LAK on r2SCAN geometries gives a hydroxyl's O at interstitial H (charge +1) in amorphous InGaZnO4 generated with a cooling rate of 270 K/ps (remark: such values missed their lab check; a learned potential made the glass; some sites include a lasting rearrangement of the glass) a size of the quadrupole coupling C_Q of ¹⁷O (mean over the 6 sites where it's bonded to 1 In, 1 Ga and 1 Zn) of 5.35 MHz and an average magnitude of C_Q = e²qQ/h for ¹⁷O over the 5 sites with a bonding environment of 1 In and 2 Zn of 5.62 MHz.